DFT results

crystal	case	functional	remark	ΔE_removal at the most favorable site found, with any ligands drawn from the surface [eV]
Si(111) with a full top-site H termination (one H per top Si atom) after adsorbing 1.7 H per nm²	removal of one surface atom as SiH4(g), 1.15 nm² cell	HSE06//r2SCAN+rVV10	not checked against measurements; a rebuilt layer, which a real surface needn't reach; an upper bound	3.78